Computed values

DFT (PBEsol) predicts that Ge1 H2 Mg2 O5 (space group Imm2) (under +1.5% shear between [010] and [001]) has a mean distance to the nearest neighbour of 1.523 Å, a shortest distance from Ge to its first shell of neighbours of 1.742 Å and a longest distance from Ge to its first shell of neighbours of 1.788 Å. DFT (PBEsol) gives BST50 (space group I4mm) (under +1.8% shear between [100] and [001]) (remark: doubtful: the cells may differ in a second way, such as a distortion that only some of them made, so their differences needn't come from the stated change) a mean distance to the nearest neighbour of 2.060 Å, a shortest distance from Ba to its first shell of neighbours of 2.742 Å and a longest distance from Ba to its first shell of neighbours of 2.867 Å. DFT (PBEsol) gives a freestanding sheet of S2 Ta1 Te2 Ti1 (isotropic in-plane strain of +2%) a mean distance to the nearest neighbour of 2.550 Å, a height between the outermost atoms of 3.732 Å, a shortest distance from Ta to its first shell of neighbours of 2.463 Å and a longest distance from Ta to its first shell of neighbours of 2.463 Å. DFT (PBEsol) predicts that Al2 Cd2 Li1 (space group P4/nmm) (constrained to the LiZn₂Al₂ lattice) has a mean distance to the nearest neighbour of 2.590 Å and a mean distance from the Cd site to its first shell of neighbours of 2.693 Å.